First-principles data

trigonal Br₈CsMn₂Sr (P-3, no. 147) by r²SCAN+U+rVV10 => mean net atomic charge of Cs from Bader analysis 0.87 e, mean net atomic charge of Sr from Bader analysis 1.59 e, mean net atomic charge of Mn from Bader analysis 1.32 e, mean net atomic charge of Br from Bader analysis -0.64 e
monoclinic F₆Tl₂V (C2/m, no. 12) by r²SCAN+U => mean net atomic charge of Tl from Bader analysis 0.92 e, mean net atomic charge of V from Bader analysis 2.42 e, mean net atomic charge of F from Bader analysis -0.71 e
Hf4Mn3Ru (P4/mmm) by DFT-r2SCAN => mean net atomic charge of Hf from Bader analysis 1.20 e, mean net atomic charge of Mn from Bader analysis -1.05 e, mean net atomic charge of Ru from Bader analysis -1.65 e
Mg3MnTa3N8 (R-3m) by DFT-r2SCAN => mean net atomic charge of Mg from Bader analysis 1.73 e, mean net atomic charge of Mn from Bader analysis 1.60 e, mean net atomic charge of Ta from Bader analysis 2.51 e, mean net atomic charge of N from Bader analysis -1.79 e